Compound	Case	Functional	Remark	ΔE for moving the solute from its most stable bulk Mo site to the segregation site (negative = downhill) [eV]
Sn diffusion along the Σ3 (112)[1-10] symmetric tilt grain boundary in bcc Mo	-	RPBE	the same calculation in r2SCAN missed its lab check	-0.25
Zn diffusion along the coincidence interface of Mo(110) with β-Si3N4(0001)	matched at 15:2 surface cells, rotated by 19.5°, Si3N4 strained by 3.6% and 1.5%	RPBE	the same calculation in r2SCAN missed its lab check; an idealized interface	-0.74